First-principles data

bare silicon (001) surface with a 2×1 reconstruction, band of the symmetric Si-H stretch of SiH2 bonded to Cl and Ge (one mode per cell) at the reacting site after the step SiH3Cl(g) → SiH2Cl* + H* (at neighbouring atoms of two dimers in one row (bare Si and bare Ge)), 2.4 nm² cell / DFT-PBEsol (remark: not checked against measurements; the product may have lower forms) / per-cell infrared absorption intensity for light polarized normal to the surface 13 km/mol
amorphous In-Ga-Zn oxide (In:Ga:Zn = 1:2:1), O atom (of a hydroxyl; neighbours Ga at 1.87 Å (which has 4 O), Ga at 1.89 Å (5 O); H at 1.016 Å; 1.02 Å from the defect) at interstitial H (charge +1; as a hydroxyl; nearest metals Ga at 2.3 Å, Ga at 2.6 Å, In at 2.7 Å, Ga at 2.8 Å and In at 3.0 Å), 1 eV broadening, energy scale calibrated to ZnO's measured peak / LAK with a full core hole on r2SCAN geometries (remark: such values missed their lab check; a learned potential made the glass) / X-ray absorption onset E_onset at the O K edge (0.25 Mb criterion) 534.45 eV / center of gravity of the O K-edge absorption from 528 to 548 eV 540.02 eV / E_peak (O K-edge XAS, peak 1 of 3) 538.1 eV / O K-edge XAS peak position (peak 2 of 3) 539.9 eV / hν at O K-edge XAS peak 3 of 3 547.3 eV